Calculations on ordered Ge0.4Sn0.6 [R3m, no. 160] (ε_biax = +3% in the (0001) plane) with LC-ωPBE yield an energy difference ΔE with respect to the unstrained lattice of 27.40 meV atom⁻¹ and an avg. in-plane stress (+ = tension) of 4.950 GPa. Calculations on LiCuZnSnS2Se2 [P1, no. 1] with GGA-PBEsol yield a polycrystalline longitudinal elastic wave velocity vl of 4.287 km s⁻¹, a polycrystalline transverse sound velocity of 2.217 km s⁻¹ and an elastic-constant Debye temperature TD of 265.5 K. Calculations on YPd2Al3 [P6/mmm, no. 191] with r²SCAN yield a density of states within about 0.2 eV of the Fermi energy of 0.369 states/eV per atom, an isotropically averaged Drude plasma energy of 5.368 eV, a Drude plasma frequency for light polarized in the basal plane of 5.261 eV, a c-axis Drude plasma frequency of 5.576 eV, a directionally averaged resistivity–mean free path product of 13.07 10⁻¹⁶ Ω m² and a ρλ perpendicular to the c-axis of 13.15 10⁻¹⁶ Ω m². With r²SCAN, we obtain for baddeleyite-type TaNO (ε_biax = +1.6% in the (010) plane) a static dielectric constant κ of 25.6. With GGA-PBEsol, we obtain for Ti2NbIr [P4_2/mmc, no. 131] a ρ(300 K) of 52.6 μΩ·cm. Calculations on Sr2Al2Si2P3N3 [P1, no. 1] with vdW-DF2 yield an effective mass of electrons of 0.40 m0. Calculations on ZrRhAl2 [P4/mmm, no. 123] with PET-MAD-S 1.6 (machine-learned potential) yield a lowest optical phonon frequency at Γ (imaginary shown as negative) of 131.9 cm-1. Calculations on LiAgSe [F-43m] (on the lattice of LiAgTe) with HSE yield a calculated minimum vertical band gap of 0.285 eV. Calculations on MgCdHgS3 [Imm2, no. 44] with GGA-PBEsol yield a reciprocal of the direction-averaged inverse hole effective mass of 0.328 m0, a Hill shear modulus of 16.98 GPa, an isotropic Young's modulus in the Voigt–Reuss–Hill (VRH) scheme of 46.52 GPa, an isotropic Poisson ratio (VRH) of 0.369 and a polycrystalline longitudinal elastic wave velocity vl of 4.064 km s⁻¹. Calculations on Ta2Nb3W [R-3m, no. 166] with WC (remark: doubtful: it includes the strain energy of another functional's geometry) yield a ΔHf of 0.09 eV/atom. Calculations on Zr4PdAu [I422, no. 97] with r²SCAN (remark: without LO-TO splitting) yield a highest phonon wavenumber at q = 0 (without LO–TO splitting) of 222 cm-1. With GGA-PBEsol, we obtain for RbLiAg2Te2 [P-3m1, no. 164] a ΔHf of -0.59 eV/atom. With DD-RSH-CAM, we obtain for RbYSeTe [R3m, no. 160] a calculated band gap Eg of 2.53 eV. Calculations on ZnInGaSe3Te [P1, no. 1] with WC yield an effective mass of electrons of 0.11 m0. With HSE03+SOC, we obtain for Zr2Nb [I4/mmm, no. 139] (using the Ta2Nb cell parameters) a density of states within about 0.2 eV of the Fermi energy of 1.308 states/eV per atom and a Fermi velocity averaged over the Fermi surface of 4.249 10⁵ m/s. With GGA-PBEsol, we obtain for Ga4AlBN6 [R3, no. 146] (under 8 GPa pressure) a lowest optical phonon frequency at Γ (imaginary shown as negative) of 160.8 cm-1. Calculations on ScInAl2N4 [P2/m] with DD-r²SCANH yield a calculated band gap Eg of 3.21 eV. With vdW-DF-C09, we obtain for MgBi2O6 [P-31m] (remark: without LO-TO splitting) a highest phonon wavenumber at q = 0 (without LO–TO splitting) of 524 cm-1. Calculations on La2Au3Ag [Pmm2, no. 25] with optB86b-vdW yield a calculated band gap Eg of 0.00 eV. Calculations on Cs2NaLuCl6 double perovskite [Fm-3m, no. 225] with GGA-PBEsol (remark: without LO-TO splitting) yield a highest phonon wavenumber at q = 0 (without LO–TO splitting) of 289 cm-1. With GGA-PBEsol, we obtain for Hf3TaNi2 [Fmm2, no. 42] a ρ(300 K) of 59.0 μΩ·cm. With HSE, we obtain for Ti2TaAl5 [Pmmm] a calculated band gap Eg of 0.00 eV. Calculations on TaNi2Ge3 [P4/mmm, no. 123] with SCAN+rVV10 yield a volume of 13.9 Å^3/atom. With LDA, we obtain for MgSbO3 [R-3, no. 148] a volume of 12.3 Å^3/atom.